Computed values

1. Ta2VCo2Mo intermetallic [C2/m, No. 12]: PBEsol E_f -0.16 eV/atom
2. Al3In3P5Sb [P3m1, No. 156]: HSE06 (remark: doubtful: it includes the strain energy of another functional's geometry) E_f -0.40 eV/atom
3. La3Cd [Pm-3m]: r²SCAN E_f -0.16 eV/atom
4. Sn2ReS2Se4 [P3m1, No. 156]: MS-B86bl (remark: doubtful: it includes the strain energy of another functional's geometry) E_f -0.08 eV/atom
5. Co4Ti3Fe intermetallic [Im-3m, No. 229]: PET-OMat-S (machine-learned potential) E_f -0.30 eV/atom
6. CaIrGaAl [R3m]: PET-OMAD-S (machine-learned potential) E_f -0.56 eV/atom
7. Ba4H4At3Cl [I4mm]: SCAN+rVV10 E_f -1.52 eV/atom
8. RePt3 intermetallic [I4/mmm, No. 139]: HSE06 E_f -0.08 eV/atom
9. rubidium silver hydride RbAg2H3 [Immm, No. 71]: r2SCAN+D4 E_f 0.04 eV/atom
10. LiScAgAl intermetallic [F-43m, No. 216]: PBEsol E_f -0.37 eV/atom
11. NbRhZn intermetallic [I4mm, No. 107]: OFR2 E_f -0.30 eV/atom
12. IrAsTe [Pmn2_1, No. 31]: optB86b-vdW E_f -0.37 eV/atom
13. VRbOCl4 [C2, No. 5]: WC (remark: doubtful: it includes the strain energy of another functional's geometry) E_f -1.63 eV/atom
14. MgGeP2O8 [C2/m]: WC (remark: doubtful: it includes the strain energy of another functional's geometry) E_f -2.17 eV/atom
15. MgBe3S2Se2 [R3m, No. 160]: r²SCAN E_f -1.10 eV/atom
16. beta-plumbous fluoride: HSE06 (remark: doubtful: it includes the strain energy of another functional's geometry) E_f -2.42 eV/atom; vs experimental value: formation enthalpy -675.99 kJ/mol, or -2.3354 eV/atom (β, 298.15 K)
17. Y4PAsBiSb [P2/m, No. 10]: HSE06 E_f -1.52 eV/atom
18. YCd2 intermetallic [P6/mmm, No. 191]: r²SCAN E_f -0.40 eV/atom
19. ordered Ga0.2Al0.8As0.8Sb0.2 [Imm2, No. 44]: PBEsol E_f -0.33 eV/atom
20. In2GaAl3Sb6 [C222]: BEEF-vdW (remark: doubtful: it includes the strain energy of another functional's geometry) E_f -0.12 eV/atom
21. strontium indium aluminum telluride SrInAlTe4 [P4/nbm, No. 125]: AM05 (remark: doubtful: it includes the strain energy of another functional's geometry) E_f -0.76 eV/atom
22. zirconium lead oxide Zr3PbO8 [P-43m, No. 215]: PBEsol E_f -2.82 eV/atom
23. Ru5Rh intermetallic [P-62m, No. 189]: HSE06 E_f 0.00 eV/atom
24. cadmium tin telluride Cd4SnTe5 [R-3m, No. 166]: SOGGA E_f -0.27 eV/atom